Calculated properties

* ScCu$_{2}$AlGa$_{2}$ (space group Cccm, orthorhombic): PET-OMat-S (machine-learned potential) (remark: doubtful: the cell and its end members may not have kept one structure) energy of mixing from ScCu2Al3 and ScCu2Ga3 in the P6/mmm structure -12.94 meV/atom
* ordered ScCu$_{2}$Al$_{0.5}$Ga$_{2.5}$ (space group Cmmm, orthorhombic): mBEEF (remark: doubtful: it includes the strain energy of another functional's geometry) energy of mixing from ScCu2Al3 and ScCu2Ga3 in the P6/mmm structure -8.012 meV/atom